DFT results

crystal	system	theory	remark	result
interstitial B at the Σ3 (112)[1-10] symmetric tilt grain boundary in L12 Al3Sc	energetically preferred interstitial position, 1.64 nm² of boundary area per solute atom	r2SCAN meta-GGA	not checked against measurements	ΔE for moving the solute from an interstitial site in bulk Al3Sc to the segregation site (negative = downhill) -1.20 eV
interstitial O at the metastable form of the coincidence interface of Al3Sc(111) with N-terminated wurtzite AlN(000-1)	solute coverage 1 atom per 1.16 nm², 4:13 coincidence cell, 13.9° rotation, AlN strained 3.2% and 3.2%	r2SCAN meta-GGA	not checked against measurements; an idealized interface, with no sites tried inside the AlN; the clean interface may be only metastable	ground-state-site segregation energy from an interstitial site in bulk Al3Sc (negative if energetically favourable) -2.13 eV